AlPt3Y3 (space group No. 63) was studied in r2SCAN meta-GGA, where its permittivity at 633 nm (ε1) equals -5.9 and its permittivity at 633 nm (ε2) equals 15.
CeReH9 (space group P63/mmc) was studied in r2SCAN meta-GGA, where its permittivity at 633 nm (ε1) equals 3.4 and its permittivity at 633 nm (ε2) equals 1.4.